Simulation summary

Within r2SCAN+rVV10, the triclinic Ag2 Ca1 F6(1-10) surface [P-1] (top layer F, then F, F and CaAg₂) is found to have a mean tensile surface stress (τ_11 + τ_22)/2 of 1.0 N/m. Within DFT-r2SCAN, the full-Heusler Ni₂TiIn(100) surface (top layer half a plane of Ni, then TiIn) is found to have a mean tensile surface stress (τ_11 + τ_22)/2 of 2.2 N/m. Within r2SCAN+rVV10, a (101)-oriented surface of orthorhombic strontium zirconium selenide (SrZrSe₃) [Pnma] (top layer Se, then Sr) is found to have a mean tensile surface stress (τ_11 + τ_22)/2 of 0.3 N/m. Within r2SCAN+rVV10, a (110)-oriented surface of monoclinic zirconium(IV) chloride (ZrCl₄) [P2/c] (top layer Cl, then Cl) is found to have a mean tensile surface stress (τ_11 + τ_22)/2 of 0.0 N/m. Within DFT-r2SCAN, the orthorhombic Ca1 Zn2(110) surface [Imma] (top layer Zn, then Ca) is found to have a mean tensile surface stress (τ_11 + τ_22)/2 of 0.6 N/m. the monoclinic Ir2 O1 Y6(10-1) surface [P2₁/c] (top layer 2 Y, then Y) was studied in DFT-r2SCAN, where its mean tensile surface stress (τ_11 + τ_22)/2 equals 2.1 N/m. Within r2SCAN+rVV10, the monoclinic La5 P6 Y1(10-1) surface [C2/m] (top layer La5 P6 Y1, then La5 P6 Y1) is found to have a mean tensile surface stress (τ_11 + τ_22)/2 of 1.2 N/m. Within DFT-r2SCAN, the (11-20) surface of Ba3W2O9 [R-3c] (ending in Ba3O2 over O) is found to have a mean tensile surface stress (τ_11 + τ_22)/2 of 0.7 N/m. Within DFT-r2SCAN, the (103) surface of CaNi2As2 [I4/mmm] (ending in Ni over As) is found to have a mean tensile surface stress (τ_11 + τ_22)/2 of 1.3 N/m. Within DFT-r2SCAN, the hexagonal Ba5 O10 Ru2(0001) surface [P6₃/mmc] (top layer half a plane of O, then Ba) is found to have a mean tensile surface stress (τ_11 + τ_22)/2 of 1.4 N/m. The (130) surface of Pd2Sb [Cmc21] (ending in Pd over Sb, Sb, Pd and Pd) was studied in DFT-r2SCAN, where its mean tensile surface stress (τ_11 + τ_22)/2 equals 0.5 N/m. A (113)-oriented surface of tetragonal uranium oxide selenide (UOSe) [P4/nmm] (top layer Se, then U) was studied in DFT-r2SCAN, where its mean tensile surface stress (τ_11 + τ_22)/2 equals 0.3 N/m. the orthorhombic In2 P6 Sr5(010) surface [Pbam] (top layer half a plane of Sr, then Sr and P) was studied in r2SCAN+rVV10, where its mean tensile surface stress (τ_11 + τ_22)/2 equals -0.2 N/m. Within DFT-r2SCAN, the tetragonal Co1 Pt2(101) surface [I4/mmm] (top layer half a plane of Co, then Pt) is found to have a mean tensile surface stress (τ_11 + τ_22)/2 of 1.8 N/m. A (100)-oriented surface of minyulite (KAl₂(PO₄)₂(OH)·4H₂O) (top layer H, then O) was studied in r2SCAN+rVV10, where its mean tensile surface stress (τ_11 + τ_22)/2 equals 0.4 N/m. the cubic Ba1 Cu1 Si1(210) surface [P2₁3] (top layer Cu, then Cu and Si) was studied in DFT-r2SCAN, where its mean tensile surface stress (τ_11 + τ_22)/2 equals 0.5 N/m. Within DFT-r2SCAN, the orthorhombic Ce1 Zn3(100) surface [Pnma] (top layer Zn, then Zn and CeZn) is found to have a mean tensile surface stress (τ_11 + τ_22)/2 of 0.7 N/m. the trigonal C1 Si6 V10(0001) surface [P-31m] (top layer half a plane of V, then V₃Si₃) was studied in DFT-r2SCAN, where its mean tensile surface stress (τ_11 + τ_22)/2 equals 2.3 N/m. the orthorhombic B4 Cr2 Mn1 Mo3(010) surface [Amm2] (top layer half a plane of Cr, then Mo) was studied in DFT-r2SCAN, where its mean tensile surface stress (τ_11 + τ_22)/2 equals 2.9 N/m. the monoclinic C₁₆H₁₄CaN₂O₄(11-1) surface [C2/c] (top layer O (out of COH₂), then H, half a plane of H, CH₂ (out of COH₂) and C₃OH) was studied in r2SCAN+rVV10, where its mean tensile surface stress (τ_11 + τ_22)/2 equals 0.2 N/m. Within r2SCAN+rVV10, the cubic Cd3 Te4 Zn1(100) surface [P-43m] (top layer half a plane of Cd, then 2 Te) is found to have a mean tensile surface stress (τ_11 + τ_22)/2 of 0.1 N/m. Within r2SCAN+rVV10, the (110) surface of Tl2Au2P2Se6 [C2/m] (ending in Se over Tl) is found to have a mean tensile surface stress (τ_11 + τ_22)/2 of 0.1 N/m. Within DFT-r2SCAN, a (111)-oriented surface of ceria (cerium(IV) oxide) [Fm-3m] (top layer O, then Ce) is found to have a mean tensile surface stress (τ_11 + τ_22)/2 of 3.6 N/m. the ε-titanium(II) oxide(10-10) surface (top layer O, then Ti) was studied in DFT-r2SCAN, where its mean tensile surface stress (τ_11 + τ_22)/2 equals -1.5 N/m.